- BaCoO5Sm2 (Imm2): r²SCAN+U formation energy -3.08 eV per atom